Computed values

crystal & symmetry & method & compression modulus [GPa] & experiment \\
\hline
HgCa$_{2}$Sb & Amm2, orthorhombic & r²SCAN+rVV10 & 45 & - \\
IrLa$_{2}$O$_{6}$ & P2$_{1}$/c, monoclinic & r2SCAN & 81 & - \\
InLa$_{2}$O$_{2}$ & I4/mmm, tetragonal & r2SCAN & 56 & - \\
Al$_{12}$Ru & Im$\bar{3}$, cubic & r2SCAN & 101 & - \\
M-yttrium orthoniobate & - & r2SCAN & 150 & - \\
niobium germanium carbide MAX phase & P6$_{3}$/mmc, hexagonal & r2SCAN & 206 & - \\
Fe$_{5}$CrP$_{6}$O$_{24}$ & R3, rhombohedral & r²SCAN+U & 157 & - \\
double perovskite bismuth nickel manganese oxide & P2$_{1}$/c, monoclinic & r2SCAN & 157 & - \\
molybdenum & Im$\bar{3}$m, cubic & r2SCAN & 274 & bulk modulus 261.2 GPa (bcc, polycrystal, 298 K) \\
Cr$_{2}$Li$_{4}$Si$_{3}$O$_{10}$ & C2/c, monoclinic & r²SCAN+U & 80 & - \\
Mg$_{2}$SeS & R$\bar{3}$m, rhombohedral & r²SCAN+rVV10 & 74 & - \\
TaCuO$_{3}$ & R$\bar{3}$c, rhombohedral & r²SCAN+U & 225 & - \\
InZr$_{4}$C$_{3}$ & P6$_{3}$/mmc, hexagonal & r2SCAN & 160 & - \\
WC-type vanadium(III) nitride & - & PBEsol & 364 & VN (B1, Fm-3m): bulk modulus 268 GPa (film on MgO substrate) \\
Ag$_{2}$I$_{3}$Cl & P$\bar{1}$, triclinic & r²SCAN+rVV10 & 22 & - \\
Mo$_{3}$Ta$_{2}$ & I4/mmm, tetragonal & r2SCAN & 248 & - \\
LaPd2GeSb & P4/nmm & r2SCAN & 110 & - \\
calcium nitride chloride & R$\bar{3}$m, rhombohedral & r²SCAN+rVV10 & 68 & - \\
G-phase Co$_{16}$Ta$_{6}$Ge$_{7}$ & - & r2SCAN & 221 & - \\
CuCd2GaTe4 & I-4 & r2SCAN & 47 & - \\
Cs2Ca2TeO6 & R-3 & r2SCAN & 64 & - \\
orthorhombic perovskite sodium magnesium hydride & - & r2SCAN & 41 & - \\
Li$_{6}$NBr$_{3}$ & P2$_{1}$/c, monoclinic & r2SCAN & 26 & - \\
Th$_{3}$La$_{3}$Si$_{4}$ & Amm2, orthorhombic & r2SCAN & 73 & - \\